Simulation summary

| compound | symmetry | case | theory | result | experimental value |
|---|---|---|---|---|---|
| Ba6ThO8 | Fm-3m | temperature: 300 | Boltzmann equation in the hybrid HSE06 | average phonon linewidth as a percentage of frequency at 300 K from a BTE calculation at the HSE06 level 8.86 % | - |
| trigonal Zr$_2$Ag$_5$B$_2$ | P-3m1 | spin-orbit: if heavy | DFT-r2SCAN | r2SCAN resistivity of a square wire of width 8 nm at 300 K, including any spin-orbit correction 23.2 μΩ·cm | - |
| tetragonal Cd$_2$ZnBe$_7$Te$_{10}$ | P-4m2 | temperature: 300 | r²SCAN+rVV10 | lattice thermal conductivity along [001] at 300 K obtained by solving the BTE with r2SCAN force constants 2.83 W/mK | - |
| tetragonal MgIn$_2$P$_4$ | I-42d | - | r²SCAN+rVV10 | shear modulus G 29 GPa; modulus of elasticity 75 GPa | - |
| monoclinic CsHgSbTe$_3$ | P2$_1$/m | - | DFT-r2SCAN | mean atomic volume 40 Å^3/atom | - |
| hexagonal CaO | P6$_3$/mmc | temperature: 300, grain: 20 | Boltzmann equation in r²SCAN | lattice thermal conductivity (κ$_{xx}$ + κ$_{yy}$ + κ$_{zz}$)/3 at 300 K (r2SCAN, BTE) 43.00 W/mK; lowest principal lattice thermal conductivity at 300 K from the phonon Boltzmann equation with r2SCAN force constants 32.25 W/mK; ratio of maximum to minimum directional lattice thermal conductivity at 300 K from the Boltzmann transport equation with the r2SCAN functional 2.00; average phonon linewidth-to-frequency ratio at 300 K from the Boltzmann transport equation with r2SCAN 1.12 %; relative coherence contribution to the lattice thermal conductivity at 300 K (BTE, r2SCAN) 0.37 %; isotropically averaged lattice contribution to the thermal conductivity for a crystallite size of 20 nm at 300 K (DFT, r2SCAN) 11.4 W/mK | CaO (Fm-3m): thermal conductivity = 14 W/(m K) (ceramic, pore-free) |
| Sn5TeS4 | Cc | temperature: 600, bands: hse06, carriers: holes, doping: 19 | phonons at Γ and the response to a field (r²SCAN) | total (electronic + ionic) dielectric constant passed to AMSET 23.5; effective polar optical phonon energy 26 meV | - |
| orthorhombic BaBr$_2$ | - | - | DFT-r2SCAN | total magnetic moment per atom 0.0 μB per atom | - |
| orthorhombic AuGe | Pmma | - | DFT-r2SCAN | mean atomic volume 20 Å^3/atom | - |
| trigonal Hf$_4$ZrAl$_3$C$_7$ | P3m1 | - | DFT-r2SCAN | mean atomic volume 12 Å^3/atom | - |
| (14-50) rhombohedral ZrNb$_6$ surface | R-3 | - | DFT-r2SCAN | surface energy σ 2.2 J m-2 | - |
| tetragonal KTlIn$_2$Te$_4$ | I422 | temperature: 600, bands: hse06, carriers: electrons, doping: 19 | phonons at Γ and the response to a field (r²SCAN+rVV10) | total (electronic + ionic) dielectric constant passed to AMSET 19.9; effective polar optical phonon energy 10 meV | - |